First-principles data

SiC (4H polytype, (0001) surface, one H bound to each top Si), reaction Si-H* + Hf(MeCp)2Me(OMe) → Si-OMe* + HfH(MeCp)2Me (Hf(MeCp)2Me(OMe) = methoxo(methyl)bis(methylcyclopentadienyl)hafnium), at a gas pressure of 10 Pa, in a 0.98 nm² simulation cell by transition-state theory on optB88-vdW//r2SCAN+rVV10 (remark: r2SCAN+rVV10 missed its lab check on sticking probabilities; a lower path may exist; on the hexagonally stacked one of this polytype's two terraces; with estimated vibrations) → log10 of the net turnover frequency in s⁻¹ at 150 °C, neglecting competing reactions -27.4, log10 of the net turnover frequency in s⁻¹ at 250 °C, neglecting competing reactions -23.2, log10 of the net turnover frequency in s⁻¹ at 350 °C, neglecting competing reactions -20.3, log10 of the net turnover frequency in s⁻¹ at 450 °C, neglecting competing reactions -18.2
bare Cu(111) surface, reaction [C3H2N2]H* + HfCl4 → [C3H2N2]HfCl3* + HCl at a full inhibitor layer of imidazole (bound by imidazole → C3H3N2* + ½ H2; 6.1 per nm²), at a gas pressure of 10 Pa, in a 1.48 nm² simulation cell by transition-state theory on optB88-vdW//r2SCAN+rVV10 (remark: not checked against measurements; with estimated vibrations) → log10 of the net turnover frequency in s⁻¹ at 150 °C, neglecting competing reactions -20.1, log10 of the net turnover frequency in s⁻¹ at 250 °C, neglecting competing reactions -16.2, log10 of the net turnover frequency in s⁻¹ at 350 °C, neglecting competing reactions -13.6
TiN(111):F (one F in each N site of the next layer to grow), reaction F* + MoOCl4 → Cl* + MoOFCl3, at a gas pressure of 10 Pa, in a 0.93 nm² simulation cell by transition-state theory on rev-vdW-DF2//r2SCAN+rVV10 (remark: this method missed its lab check on sticking probabilities; a lower path may exist; a structure isn't fully relaxed; an upper limit; includes a rearrangement of the surface; its electronic state is in doubt; other bonds change too; the path was followed in a higher electronic state; the product isn't quite the equation's; the saddle may be that of another motion; with estimated vibrations) → log10 of the net turnover frequency in s⁻¹ at 150 °C, neglecting competing reactions -1.1, log10 of the net turnover frequency in s⁻¹ at 250 °C, neglecting competing reactions -1.2, log10 of the net turnover frequency in s⁻¹ at 350 °C, neglecting competing reactions -1.2, log10 of the net turnover frequency in s⁻¹ at 450 °C, neglecting competing reactions -1.1
amorphous Al2O3 surface with an OH density of 7.2 nm⁻², reaction O-[C10H23Si]* + MoO2Cl2 → O-MoOCl2(O[C10H23Si])* at a full inhibitor layer of (dimethylamino)dimethyl(octyl)silane (bound by SiMe2(nOct)(NMe2) + H* → SiC10H23* + C2H7N; 2.7 per nm²), at a gas pressure of 10 Pa, in a 1.11 nm² simulation cell by transition-state theory on rev-vdW-DF2//r2SCAN+rVV10 (remark: not checked against measurements; an unconfirmed saddle; one patch of a glass that a learned potential made; the product can fall back, so it assumes a further step that takes 1 s; the slab has a lower form; with estimated vibrations) → log10 of the net turnover frequency in s⁻¹ at 250 °C, neglecting competing reactions -11.0, log10 of the net turnover frequency in s⁻¹ at 400 °C, neglecting competing reactions -10.8, log10 of the net turnover frequency in s⁻¹ at 550 °C, neglecting competing reactions -11.5
amorphous HfO2 surface with an OH density of 6.7 nm⁻², reaction O-H* + HfCpCl3 → O-Hf(C5H5)Cl2* + HCl (HfCpCl3 = trichloro(cyclopentadienyl)hafnium) at a full inhibitor layer of acetylacetone (enol) (bound by Hacac + OH* → C5H7O2* + H2O; 3.3 per nm²), less one molecule per cell,, at a gas pressure of 10 Pa, in a 1.19 nm² simulation cell by transition-state theory on HSE06-D3(BJ)//r2SCAN+rVV10 (remark: not checked against measurements; from a constrained structure, not a true saddle; one patch of a glass that a learned potential made; the inhibitors move aside, over an unknown barrier; the true top may be higher; with estimated vibrations) → log10 of the net turnover frequency in s⁻¹ at 150 °C, neglecting competing reactions -6.2, log10 of the net turnover frequency in s⁻¹ at 250 °C, neglecting competing reactions -5.6, log10 of the net turnover frequency in s⁻¹ at 350 °C, neglecting competing reactions -5.1
(101)-oriented α-cristobalite SiO2 with surface Si–H species at an areal density of 4.9 nm⁻², reaction Mo(PhEt)2 → Mo(PhEt)* + PhEt (Mo(PhEt)2 = bis(ethylbenzene)molybdenum), at a gas pressure of 10 Pa, in a 1.63 nm² simulation cell by transition-state theory on r2SCAN+rVV10 (remark: this method missed its lab check on sticking probabilities; a lower path may exist; from a constrained structure, not a true saddle; with estimated vibrations) → log10 of the net turnover frequency in s⁻¹ at 150 °C, neglecting competing reactions -24.1, log10 of the net turnover frequency in s⁻¹ at 250 °C, neglecting competing reactions -19.6, log10 of the net turnover frequency in s⁻¹ at 350 °C, neglecting competing reactions -16.5, log10 of the net turnover frequency in s⁻¹ at 450 °C, neglecting competing reactions -14.2
amorphous Ta2O5 with 4.7 OH per nm², reaction O-H* + Ru(cymene)(chd) → O-Ru(chd)(cymene·H)* (Ru(cymene)(chd) = (1,3-cyclohexadiene)(p-cymene)ruthenium), 1.27 nm² cell, gas at 10 Pa by transition-state theory on optB88-vdW//r2SCAN+rVV10 (remark: r2SCAN+rVV10 missed its lab check on sticking probabilities; a lower path may exist; one patch of a glass that a learned potential made; the product can fall back, so it assumes a further step that takes 1 s; the slab has a lower form; with estimated vibrations) → log10 of the net turnover frequency in s⁻¹ at 150 °C, neglecting competing reactions -12.3, log10 of the net turnover frequency in s⁻¹ at 250 °C, neglecting competing reactions -10.9, log10 of the net turnover frequency in s⁻¹ at 350 °C, neglecting competing reactions -11.7, log10 of the net turnover frequency in s⁻¹ at 450 °C, neglecting competing reactions -12.4
amorphous Si3N4 with 4.3 NH2 and 4.3 NH per nm², reaction [C6H5O]* + Ru(EtCp)2 → EtCp* + [C6H5O]Ru(EtCp) (Ru(EtCp)2 = bis(ethylcyclopentadienyl)ruthenium) at a full inhibitor layer of phenol (bound by phenol → C6H5O* + H*; 1.7 per nm²), 1.16 nm² cell, gas at 10 Pa by transition-state theory on r2SCAN+rVV10 (remark: not checked against measurements; from a constrained structure, not a true saddle; its edge-sharing tetrahedra may be unusually reactive; one patch of a glass that a learned potential made; the final products' energy is unknown; the slab has a lower form; with estimated vibrations) → log10 of the net turnover frequency in s⁻¹ at 150 °C, neglecting competing reactions -56.3, log10 of the net turnover frequency in s⁻¹ at 250 °C, neglecting competing reactions -45.8, log10 of the net turnover frequency in s⁻¹ at 350 °C, neglecting competing reactions -38.7
bare Ru(0001) surface, reaction Al(iBu)3 → C12H26Al* + H* (by C-H scission; Al(iBu)3 = triisobutylaluminium) at a full inhibitor layer of butanethiol (bound by BuSH → C4H9S* + ½ H2; 5.7 per nm²), less one molecule per cell,, at a gas pressure of 10 Pa, in a 1.57 nm² simulation cell by transition-state theory on r2SCAN+rVV10 (remark: not checked against measurements; an unconfirmed saddle; assumes that the H is carried off; with estimated vibrations) → log10 of the net turnover frequency in s⁻¹ at 150 °C, neglecting competing reactions -1.7, log10 of the net turnover frequency in s⁻¹ at 250 °C, neglecting competing reactions -1.9, log10 of the net turnover frequency in s⁻¹ at 350 °C, neglecting competing reactions -2.0
bare W(110) surface, reaction C4H11OSi* → CH3* + C3H8OSi* at a full inhibitor layer of methoxytrimethylsilane (bound by SiMe3(OMe) → SiC4H11O* + ½ H2; 2.7 per nm²), surface cell area 1.48 nm² by transition-state theory on optB88-vdW//r2SCAN+rVV10 (remark: r2SCAN+rVV10 missed its lab check on layers' densities and losses; other bonds change too; some of the layer's molecules broke further as it was packed; the products may lie far above their lowest places; with estimated vibrations) → log10 of the net turnover frequency in s⁻¹ at 150 °C, neglecting competing reactions 0.7, log10 of the net turnover frequency in s⁻¹ at 250 °C, neglecting competing reactions 3.1, log10 of the net turnover frequency in s⁻¹ at 350 °C, neglecting competing reactions 4.7, log10 of the net turnover frequency in s⁻¹ at 450 °C, neglecting competing reactions 5.9
Si(100)-(2×1), with one H on each dimer atom, reaction NiCp2 → NiC10H10* (in which the surface's Si-Si bond parts; NiCp2 = bis(cyclopentadienyl)nickel), 1.18 nm² cell, gas at 10 Pa by transition-state theory on optB88-vdW//r2SCAN+rVV10 (remark: r2SCAN+rVV10 missed its lab check on sticking probabilities; a spin crossing wasn't calculated; its electronic state is in doubt; with estimated vibrations) → log10 of the net turnover frequency in s⁻¹ at 150 °C, neglecting competing reactions -12.1, log10 of the net turnover frequency in s⁻¹ at 250 °C, neglecting competing reactions -9.8, log10 of the net turnover frequency in s⁻¹ at 350 °C, neglecting competing reactions -8.3, log10 of the net turnover frequency in s⁻¹ at 450 °C, neglecting competing reactions -7.2
hydroxylated wurtzite ZnO(0001), with 5.6 bridging OH per nm², reaction C4H9S* → C4H8 + SH* at a full inhibitor layer of butanethiol (bound by BuSH + OH* → C4H9S* + H2O; 5.5 per nm²), 1.44 nm² cell by transition-state theory on HSE06-D3(BJ)//r2SCAN+rVV10 (remark: r2SCAN+rVV10 missed its lab check on layers' densities and losses; the polar slab has an unscreened field) → log10 of the net turnover frequency in s⁻¹ at 150 °C, neglecting competing reactions -19.1, log10 of the net turnover frequency in s⁻¹ at 250 °C, neglecting competing reactions -12.8, log10 of the net turnover frequency in s⁻¹ at 350 °C, neglecting competing reactions -8.5, log10 of the net turnover frequency in s⁻¹ at 450 °C, neglecting competing reactions -5.3
model ruthenium native oxide, disordered RuO2 on Ru(0001), OH density 3.8 per nm², reaction RuCp2 → Ru(C5H5)* + C5H5* (RuCp2 = bis(cyclopentadienyl)ruthenium), at a gas pressure of 10 Pa, in a 1.57 nm² simulation cell by transition-state theory on optB88-vdW//r2SCAN+rVV10 (remark: r2SCAN+rVV10 missed its lab check on sticking probabilities; a lower path may exist; a structure isn't fully relaxed; its electronic state is in doubt; one patch of a glass that a learned potential made; the product can fall back, so it assumes a further step that takes 1 s; the saddle may be that of another motion) → log10 of the net turnover frequency in s⁻¹ at 150 °C, neglecting competing reactions -6.8, log10 of the net turnover frequency in s⁻¹ at 250 °C, neglecting competing reactions -8.1, log10 of the net turnover frequency in s⁻¹ at 350 °C, neglecting competing reactions -9.0, log10 of the net turnover frequency in s⁻¹ at 450 °C, neglecting competing reactions -9.7
Si0.5Ge0.5(100) with OH on the Si end and H on the Ge end of each dimer, placed on alternate sides of the row, reaction Ge-H* + Ru(EtCp)2 → Ge-Ru(EtCp)* + EtCpH (Ru(EtCp)2 = bis(ethylcyclopentadienyl)ruthenium), at a gas pressure of 10 Pa, in a 1.22 nm² simulation cell by transition-state theory on HSE06-D3(BJ)//r2SCAN+rVV10 (remark: r2SCAN+rVV10 missed its lab check on sticking probabilities; a lower path may exist; crowded by its periodic images; one random arrangement of the alloy) → log10 of the net turnover frequency in s⁻¹ at 150 °C, neglecting competing reactions -15.7, log10 of the net turnover frequency in s⁻¹ at 250 °C, neglecting competing reactions -12.9, log10 of the net turnover frequency in s⁻¹ at 350 °C, neglecting competing reactions -10.9, log10 of the net turnover frequency in s⁻¹ at 450 °C, neglecting competing reactions -9.5
bare Mo(110) surface, reaction MoO2Cl2 → MoO2Cl* + Cl* at a full inhibitor layer of (dimethylamino)dimethyl(3,3,3-trifluoropropyl)silane (bound by SiMe2(C2H4CF3)(NMe2) → SiC7H15NF3* + ½ H2; 2.0 per nm²), at a gas pressure of 10 Pa, in a 1.54 nm² simulation cell by transition-state theory on rev-vdW-DF2//r2SCAN+rVV10 (remark: not checked against measurements; an upper limit; other bonds change too; the adsorbed precursor is ionized, so this holds only at about one per cell; the inhibitors move aside, over an unknown barrier; with estimated vibrations) → log10 of the net turnover frequency in s⁻¹ at 250 °C, neglecting competing reactions 4.2, log10 of the net turnover frequency in s⁻¹ at 400 °C, neglecting competing reactions 4.2, log10 of the net turnover frequency in s⁻¹ at 550 °C, neglecting competing reactions 4.1
bare tetragonal W2N(001) (β-Mo2N structure type), reaction HfCl4 → HfCl3* + Cl* at a full inhibitor layer of (dimethylamino)trimethylsilane (bound by SiMe3(NMe2) → SiC5H14N* + ½ H2; 2.0 per nm²), less one molecule per cell,, at a gas pressure of 10 Pa, in a 1.46 nm² simulation cell by transition-state theory on optB88-vdW//r2SCAN+rVV10 (remark: not checked against measurements; its electronic state is in doubt; the product can fall back, so it assumes a further step that takes 1 s; the slab has a lower form; with estimated vibrations) → log10 of the net turnover frequency in s⁻¹ at 150 °C, neglecting competing reactions -2.8, log10 of the net turnover frequency in s⁻¹ at 250 °C, neglecting competing reactions -2.2, log10 of the net turnover frequency in s⁻¹ at 350 °C, neglecting competing reactions -1.7
hydroxylated hexagonal La2O3(0001), with 10.0 OH per nm², reaction O-H* + Hf(NMe2)4 → O-Hf(NMe2)3* + HNMe2 (Hf(NMe2)4 = tetrakis(dimethylamido)hafnium) at a full inhibitor layer of aniline (bound by aniline + OH* → C6H6N* + H2O; 3.3 per nm²), 1.20 nm² cell, gas at 10 Pa by transition-state theory on HSE06-D3(BJ)//r2SCAN+rVV10 (remark: not checked against measurements; a higher saddle may lie on the way; a product has no bond to the surface, and might desorb; a surface atom is drawn up, over an unknown barrier; an unconfirmed saddle; the separated products may be too high; the slab has a lower form; the surface has many forms, and lower ones may exist; with estimated vibrations) → log10 of the net turnover frequency in s⁻¹ at 150 °C, neglecting competing reactions -24.8, log10 of the net turnover frequency in s⁻¹ at 250 °C, neglecting competing reactions -21.3, log10 of the net turnover frequency in s⁻¹ at 350 °C, neglecting competing reactions -19.1
pristine NiAl(110), reaction [C6H6N]* + Ru(EtCp)2 → EtCp* + [C6H6N]Ru(EtCp) (Ru(EtCp)2 = bis(ethylcyclopentadienyl)ruthenium) at a full inhibitor layer of aniline (bound by aniline → C6H6N* + ½ H2; 4.3 per nm²), less one molecule per cell,, at a gas pressure of 10 Pa, in a 0.92 nm² simulation cell by transition-state theory on r2SCAN+rVV10 (remark: not checked against measurements; a higher saddle may lie on the way; a lower path may exist; crowded by its periodic images; from a constrained structure, not a true saddle; with estimated vibrations) → log10 of the net turnover frequency in s⁻¹ at 150 °C, neglecting competing reactions -39.5, log10 of the net turnover frequency in s⁻¹ at 250 °C, neglecting competing reactions -32.1, log10 of the net turnover frequency in s⁻¹ at 350 °C, neglecting competing reactions -27.0
AlN(0001) (3 NH2 + 1 NH3 on every four surface Al atoms) with the surface product of N-H* + MoO2Br2 → N-MoO2Br* + HBr, reaction MoO2Br* + H2 → MoHOBr(OH)*, at a gas pressure of 10 Pa, in a 1.00 nm² simulation cell by transition-state theory on ωB97M-V//r2SCAN+rVV10 (remark: not checked against measurements; the adsorbed and transition states count from slightly different forms of the surface; the polar slab has an unscreened field; the precursor's own reaction is doubtful; the product can fall back, so it assumes a further step that takes 1 s; the reference surface relaxed to a lower form; with estimated vibrations) → log10 of the net turnover frequency in s⁻¹ at 150 °C, neglecting competing reactions -17.3, log10 of the net turnover frequency in s⁻¹ at 250 °C, neglecting competing reactions -15.9, log10 of the net turnover frequency in s⁻¹ at 350 °C, neglecting competing reactions -15.0, log10 of the net turnover frequency in s⁻¹ at 450 °C, neglecting competing reactions -14.3
bare NiSi(010) surface, indexed in Pnma with b as the shortest axis, reaction Ru(EtCp)2 → C14H17Ru* + H* (by C-H scission; Ru(EtCp)2 = bis(ethylcyclopentadienyl)ruthenium), at a gas pressure of 10 Pa, in a 1.13 nm² simulation cell by transition-state theory on rev-vdW-DF2//r2SCAN+rVV10 (remark: this method missed its lab check on sticking probabilities; a higher saddle may lie on the way; assumes that the H is carried off; crowded by its periodic images; the adsorbed molecule has a nearly broken bond; the slab has a lower form; with estimated vibrations) → log10 of the net turnover frequency in s⁻¹ at 150 °C, neglecting competing reactions 2.8, log10 of the net turnover frequency in s⁻¹ at 250 °C, neglecting competing reactions 4.1, log10 of the net turnover frequency in s⁻¹ at 350 °C, neglecting competing reactions 4.1, log10 of the net turnover frequency in s⁻¹ at 450 °C, neglecting competing reactions 4.1
bare Co(0001) surface, reaction HfCp2Me2 → C12H15Hf* + H* (by C-H scission; HfCp2Me2 = bis(cyclopentadienyl)dimethylhafnium), at a gas pressure of 10 Pa, in a 0.84 nm² simulation cell by transition-state theory on rev-vdW-DF2//r2SCAN+rVV10 (remark: this method missed its lab check on sticking probabilities; assumes that the H is carried off; crowded by its periodic images; other bonds change too) → log10 of the net turnover frequency in s⁻¹ at 150 °C, neglecting competing reactions 4.1, log10 of the net turnover frequency in s⁻¹ at 250 °C, neglecting competing reactions 4.1, log10 of the net turnover frequency in s⁻¹ at 350 °C, neglecting competing reactions 4.1, log10 of the net turnover frequency in s⁻¹ at 450 °C, neglecting competing reactions 4.0
bare Pt(111) surface, reaction [C4H9O3P]H* + MoCl5 → [C4H9O3P]MoCl4* + HCl at a full inhibitor layer of butylphosphonic acid (bound by BuPO3H2 → PC4H10O3* + ½ H2; 4.8 per nm²), at a gas pressure of 10 Pa, in a 1.67 nm² simulation cell by transition-state theory on optB88-vdW//r2SCAN+rVV10 (remark: not checked against measurements; a chelated product may be lower; from a constrained structure, not a true saddle; the products lie above the transition state; with estimated vibrations) → log10 of the net turnover frequency in s⁻¹ at 250 °C, neglecting competing reactions -1.2, log10 of the net turnover frequency in s⁻¹ at 400 °C, neglecting competing reactions -0.7, log10 of the net turnover frequency in s⁻¹ at 550 °C, neglecting competing reactions -0.3
bare Rh(111) surface, reaction Ru(tmm)(CO)3 → C7H5O3Ru* + H* (by C-H scission; Ru(tmm)(CO)3 = tricarbonyl(trimethylenemethane)ruthenium) at a full inhibitor layer of aniline (bound by aniline → C6H6N* + ½ H2; 3.0 per nm²), at a gas pressure of 10 Pa, in a 0.99 nm² simulation cell by transition-state theory on rev-vdW-DF2//r2SCAN+rVV10 (remark: not checked against measurements; assumes that the H is carried off; its electronic state is in doubt; r2SCAN+rVV10's magnetism here may be an artefact; with estimated vibrations) → log10 of the net turnover frequency in s⁻¹ at 150 °C, neglecting competing reactions -16.7, log10 of the net turnover frequency in s⁻¹ at 250 °C, neglecting competing reactions -14.0, log10 of the net turnover frequency in s⁻¹ at 350 °C, neglecting competing reactions -12.1
bare TaN(100), cubic phase, distorted, reaction Hf(NEtMe)4 → C12H31HfN4* + H* (by C-H scission, with the H going to the surface's N; Hf(NEtMe)4 = tetrakis(ethylmethylamido)hafnium), at a gas pressure of 10 Pa, in a 1.54 nm² simulation cell by transition-state theory on optB88-vdW//r2SCAN+rVV10 (remark: r2SCAN+rVV10 missed its lab check on sticking probabilities; a structure isn't fully relaxed; its electronic state is in doubt; the ideal slab's distortion is peculiar to this cell; with estimated vibrations) → log10 of the net turnover frequency in s⁻¹ at 150 °C, neglecting competing reactions 1.4, log10 of the net turnover frequency in s⁻¹ at 250 °C, neglecting competing reactions 3.4, log10 of the net turnover frequency in s⁻¹ at 350 °C, neglecting competing reactions 3.9, log10 of the net turnover frequency in s⁻¹ at 450 °C, neglecting competing reactions 3.9